DFT results

| crystal | symmetry | case | theory | calculated energy gap [eV] | measured |
|---|---|---|---|---|---|
| GeSe | - | atomically thin sheet | HSEsol | 1.24 | - |
| MnO$_{2}$ | P4$_{2}$nm, tetragonal | ε_[110] = +0.5%, uniaxial | PBE0 | 3.01 | unstrained MnO2 (β, P42/mnm): band gap = 0.26 eV |
| Ga$_{2}$InN$_{3}$ | P3m1, trigonal | - | HSE03 | 1.29 | - |
| CoFe$_{2}$Mn | P3m1, trigonal | - | DFT (PBEsol) | 0.00 | - |
| bcc La | - | under an applied pressure of 1 GPa | DFT (r2SCAN) | 0.00 | La (γ, Im-3m) at ambient pressure: band gap = 0 eV (metallic, no gap) |
| Si3GeO8 | Pmm2 | - | hybrid DFT (HSE06) | 5.57 | - |
| zinc-blende GaP | F$\bar{4}$3m, cubic | under biaxial strain of +2.4% in the (001) plane, other dimensions fixed | HSE06@PBE | 1.92 | unstrained GaP (zincblende, F-43m): band gap = 2.25 eV (indirect) |
| Ti7C3N4 | I4mm | +2% biaxial strain in the (001) plane | DFT (PBEsol) | 0.00 | - |
| 14H-SiC | - | -0.75% (10$\bar{1}$0) biaxial strain | PBE+D3 | 1.75 | unstrained SiC (phase not stated): band gap = 2.86 eV (298 K, one of two polymorphs) |
| Ge$_{2}$SiN$_{4}$ | I$\bar{4}$2d, tetragonal | - | PBE+D3(BJ) | 2.50 | - |
| LiSbTa$_{2}$N$_{4}$ | I$\bar{4}$m2, tetragonal | - | DFT (PBEsol) | 0.00 | - |
| GeBiSbTe4 | - | two-dimensional (2D) nanosheet | DFT (PBEsol) | 0.81 | - |